Simulation summary

Pd5PtAg6 (Immm, no. 71)
functional: r2SCAN
optical absorption per unit volume of a small spherical particle in water between 400 and 700 nm: 22 μm²/μm³
optical absorption per unit volume of a small spherical particle in water between 700 and 1350 nm: 5.5 μm²/μm³

Cu3SbS4 (P-43m, no. 215)
functional: r2SCAN
Cu-site V_zz: 2.81 ×10²¹ V/m²
(V_xx − V_yy)/V_zz at the Cu site: 0.00
Cu quadrupolar coupling constant C_Q (absolute value): 14.9 MHz
highest nuclear quadrupole resonance frequency of copper: 7.47 MHz
Sb-site V_zz: 0.00 ×10²¹ V/m²
S-site V_zz: 15.7 ×10²¹ V/m²